Calculated properties

Crystal, System, Functional, Isotropic hyperfine parameter A_iso of ¹⁴N [MHz], Axial part b of the ¹⁴N hyperfine interaction (A∥ = a_iso + 2b) [MHz], ¹⁴N nuclear quadrupole coupling constant [MHz], Integrated spin magnetization in the atom's Voronoi volume [electrons]
w-aluminum nitride, "vacancy-Y pair (V_N–Y_Al), charge -2, spin 1/2, about Cs symmetry, nucleus: N with 4 Al at 1.84 to 1.97 Å, 3.73 Å from the atom with the most spin, mean of 2 alike", DD-PBE0 on HSE06 geometries, 2.92, 0.58, -0.28, 0.009